At the rSCAN level, Ga(Al) in rhombohedral scandium aluminate (No. 155) (substitution level 1/8) (remark: doubtful: it includes the strain energy of another functional's geometry) shows a substitution energy of 3.04 eV. According to DFT (LDA), the (010) surface of GeSi2N4 (P21/m) (4.4 Å film) has an ionization energy of 6.30 eV.